Simulation summary

Si(100)-2×1 with the dangling bond of every dimer atom saturated by one Cl, etch step (*Si)2(*SiCl)CCl + HCl(g) → (*Si)2CHCl + *SiCl2 (HCl breaking the C-Si dimer bond; C in place of the reacting Si atom), periodic slab with a lateral area of 1.18 nm² | r²SCAN+rVV10 (remark: not checked against measurements) | adsorption energy E$_{ads}$ before reaction (negative = exothermic): -0.16 eV | ΔE (separated reactants → product): -1.41 eV
β-gallium(III) oxide (No. 12), interstitial Ni atom ($\mathrm{Ni_{i}}$), 300 K, defect conc. 1E20/cm3, q = +2, 2 unpaired e⁻, relaxation-time approx., excl. free-carrier scattering | r²SCAN + T-matrix and Boltzmann transport (remark: this method missed its lab check on dopants that give free carriers; the defect's scattering is probably a little low; leaves out scattering by the defect's spin or reorientation) | phonon frequency at 50% cumulative lattice thermal conductivity: 1.9 THz | phonon mean free path at 50% cumulative thermal conductivity: 98 nm
single Pd-for-Ti substitution 3.1 Å under the mixed Si–Ti termination of TiSi(210), cell axes ordered b < c < a | rev-vdW-DF2 | height of Pd relative to the top atomic plane of the clean surface: -2.94 angstrom | off-site displacement of Pd: 0.23 angstrom | Pd–Si NN distance: 2.52 angstrom | Pd–Ti NN distance: 2.89 angstrom | QTAIM charge of Pd: -0.58 e | maximum atomic displacement d$_{max}$ in the host: 0.16 angstrom
polar Pca2₁ phase of Hf$_{0.5}$Zr$_{0.5}$O$_2$ with 6.25 cat.% Er and compensating vacancies on 1.56% of O sites, ε = -2% (biaxial), (111) film, Hf$_{15}$Zr$_{15}$Er$_2$O$_{63}$ SQS supercell, uniform P reversal, oxygen moving across the cation planes via a Pbcm structure | r²SCAN (remark: the same calculation in r2SCAN+rVV10 missed its lab check; real films switch at far lower fields) | E$_c$ (intrinsic, max. path slope, forward): 16.7 MV/cm | intrinsic E$_c$ from the steepest slope of the path (backward): 15.6 MV/cm
single interstitial Ag atom in a-SiOCN:H with 11% H, charge state +1, averaged over cells | r²SCAN (remark: the glass is a bond-switching model) | Bader charge of Ag in the initial state of the migration: 0.69 e | total spin moment at the initial state (IS) of the hop: 0.0 Bohr magnetons | d$_{min}$(Ag–X), X = any atom, migration initial state: 2.33 angstrom | elastic strain energy of the glass network at the start of migration: 0.38 eV
a-In–Ga–Zn–O with cation ratio In:Ga:Zn = 3:2:1, Ga atom (with a share of the trapped electrons; neighbours O at 1.85, 1.94, 2.00 and 2.08 Å; nearest metal In at 2.89 Å; 1.77 Å from the defect) at an O vacancy (charge 0; the missing O was bonded to 2 In, 1 Ga and 1 Zn; nearest metals In at 1.7 Å, Ga at 1.8 Å, Zn at 2.2 Å, In at 2.4 Å and In at 3.4 Å) | HSE06 on r²SCAN geometries (remark: such values missed their lab check; a learned potential made the glass) | ⁷¹Ga C_Q: -15.9 MHz | electric-field-gradient (EFG) asymmetry η: 0.51
HZO (No. 65), interstitial Co atom ($\mathrm{Co_{i}}$), μ$_i$ = μ$_i$(pure element) for every species | HSE06 (remark: a lower state may be missing; a hybrid suits this metal reservoir poorly; not checked against measurements) | defect formation energy ΔH$_D$,q (q = -1, E$_F$ = E$_V$): 8.21 eV
clean Ru(0001), band of the skeletal bend at N bonded to two C and two Ru (mixed with the skeletal bend at Ru bonded to N and 9 Ru; the 3rd highest in wavenumber of 3 such; one mode per cell) at the reacting site before the step NMe2* → MeN=CH2* + H* (earlier: NMe2 is adsorbed alone), lateral cell size 1.0 nm² | rev-vdW-DF2 (remark: not checked against measurements) | per-cell infrared absorption intensity for light polarized normal to the surface: 0.1 km/mol
a-In-Ga-O (cation ratio In:Ga = 1:5), O atom (bonded to 2 In and 1 Ga at 1.87 to 2.13 Å), non-defective cell, melt-quench realization 6 | HSE06 on r²SCAN geometries (remark: such values missed their lab check; a learned potential made the glass) | oxygen-17 quadrupolar coupling C_Q: 5.06 MHz
Rh(100) bearing a Cp adlayer, simulation cell of 1.82 nm² in the surface plane | rev-vdW-DF2 (remark: not checked against measurements; at best metastable in rev-vdW-DF2; a forced packing, past saturation) | mean energy of formation per adsorbate from CH$_4$(g) and H$_2$(g) at 4.4 per nm²: 4.62 eV
a-In–Ga–Zn–O with cation ratio In:Ga:Zn = 4:1:1, O atom (bonded to 2 In and 1 Ga; 3.64 Å from the defect) at an O vacancy with one H 2.5 Å away (charge -1; as H on metal; the missing O was bonded to 4 In; the metals nearest to the vacant site are In at 1.9 Å, In at 2.0 Å, In at 2.0 Å, In at 2.4 Å and In at 3.7 Å) | r²SCAN (remark: such values missed their lab check; a learned potential made the glass; the structure isn't a minimum in HSE06; it may ionize in a larger cell; metals trap two of the electrons, and in HSE06 such forms are almost never as stable as charge +1; includes a lasting rearrangement of the glass) | oxygen-17 quadrupolar coupling C_Q: 5.09 MHz | electric-field-gradient (EFG) asymmetry η: 0.17
amorphous InGaZnO$_4$ surface with 6.9 OH groups per nm², band of the symmetric C-H stretch of CH3 bonded to C (2 modes per cell) at the reacting site before the step O-SiH2(NEt2)* + H2O → O-SiH2(OH)* + HNEt2 (earlier: SiH2(NEt2)2 binds at O-H and loses NEt2 as HNEt2), lateral cell size 1.2 nm² | GGA-PBEsol (remark: such values missed their lab check in r2SCAN+rVV10; one small patch, and a learned potential made the glass) | intensity-weighted ⟨ν̃_harm⟩: 2951 cm-1
aqueous cleavage of the P-O bond of PO(OH)2-OPO(OH)2 (a cluster model of phosphosilicate glass) by F⁻, 3 extra explicit H2O, [etchant] = 1 M, associative pathway | ωB97M-V/SMD//B3LYP-D4 (remark: this method missed its lab check; the change with temperature is unreliable) | largest free energy barrier at 80 °C measured from the reactants or any preceding minimum: 88.3 kJ/mol | lg(k/s⁻¹) per bond from Eyring theory at 80 °C and c(etchant) = 1 mol/L: -0.2
a-In–Ga–Zn–O with cation ratio In:Ga:Zn = 1:2:1, H atom (neighbours Zn at 1.71 Å (which has 3 O), In at 1.98 Å (4 O); nearest O at 2.72 and 2.80 Å) at an O vacancy holding one H (charge 0; as H on metal; the missing O was bonded to 1 In, 1 Ga and 1 Zn; nearest metals Zn at 1.7 Å, Ga at 2.0 Å, In at 2.6 Å, Ga at 3.1 Å and Ga at 3.3 Å) | HSE06 on r²SCAN geometries (remark: a learned potential made the glass; it may ionize in a larger cell; this form is never the stable one in HSE06) | s-projected atomic spin population (PAW sphere): 0.020 electrons
aluminum antimonide (No. 216), stretched along [100], otherwise unconstrained | r²SCAN | transverse strain perpendicular to the loading direction and to [010] at 30% tensile strain: -5.6 % | transverse strain perpendicular to the loading direction and to [010] at 32.5% tensile strain: -6.5 % | transverse strain perpendicular to the loading direction and to [010] at 33.8% tensile strain: -6.8 % | transverse strain perpendicular to the loading direction and to [010] at 35% tensile strain: -7.8 %
hydroxylated α-Al$_2$O$_3$(0001) surface with 5.1 terminal and 5.1 bridging OH groups per nm², O atom (bonded to H and C; accepting an H bond from O, donating an H bond to O) of intact adsorbed acetylacetone (enol), adsorbed at a surface density of 0.73 × 10¹⁴ per cm² | r²SCAN ΔSCF on r²SCAN+rVV10 geometries (remark: not checked against measurements; a bond of the surface opens) | O 1s BE shift vs. O bound to H and C in Hacac vapor: 0.78 eV | initial-state part of the O 1s shift (relative to O bonded to H and C in gaseous Hacac): 1.89 eV | final-state (screening) part of the O 1s shift (relative to O bonded to H and C in gaseous Hacac): -1.11 eV